DFT results

* Cu3Au-type Ni₃Sn, tin-site rhenium, sublattice concentration 1/8: SCAN+rVV10 (remark: doubtful: it includes the strain energy of another functional's geometry) substitution energy 0.92 eV
* hexagonal LaRh₆Sn₄ (space group P6̄m2, #187), tin-site lead (9-fold site), sublattice concentration 1/12: DFT-PBEsol substitution energy 1.49 eV
* orthorhombic Sr₂Ag₄BiSb₃ (space group C222, #21), antimony-site arsenic (4-fold site), sublattice concentration 1/9: optB88-vdW (remark: doubtful: it includes the strain energy of another functional's geometry) substitution energy -0.02 eV
* tetragonal Pt₂PdAu₉ (space group P4/mmm, #123), gold-site zinc (site 2 of 4), sublattice concentration 1/18: DFT-PBEsol substitution energy -1.08 eV
* monoclinic BaH₂Cu₃V₂O₁₀ (space group C2/m, #12), oxygen-site sulfur (site 1 of 4), sublattice concentration 1/20: DFT-PBEsol (remark: not the ground state; doubtful) substitution energy 1.91 eV
* La2Pd3ZnSn4 (space group C222), Sb substituting for Sn (site 1 of 3), 1 in 12: DFT (r2SCAN) substitution energy 0.05 eV
* zinc metagermanate ilmenite, zinc-site chromium, sublattice concentration 1/8: DFT (r2SCAN) substitution energy 0.34 eV
* tetragonal magnesium germanium arsenide (MgGeAs₂) (space group I4̄2d, #122), germanium-site ruthenium, sublattice concentration 1/8: PET-OMat-S (machine-learned potential) substitution energy 1.42 eV
* rhombohedral Al₄HfZr₂C₆ (space group R3m, #160), aluminum-site cadmium (site 2 of 4), sublattice concentration 1/16: optB88-vdW (remark: doubtful: it includes the strain energy of another functional's geometry) substitution energy 3.65 eV
* CsCdInP2 (space group C2/m), S substituting for P (3-fold site), 1 in 12: DFT (LDA) (remark: doubtful: it includes the strain energy of another functional's geometry) substitution energy -0.86 eV
* orthorhombic Pb₅Sn₃S₄Se₄ (space group Pmm2, #25), tin-site gallium (site 3 of 3), sublattice concentration 1/6: TM (remark: doubtful: it includes the strain energy of another functional's geometry) substitution energy 0.60 eV
* orthorhombic TaNbCo (space group Fmmm, #69), cobalt-site iridium, sublattice concentration 1/12: PET-OMat-S (machine-learned potential) substitution energy -0.53 eV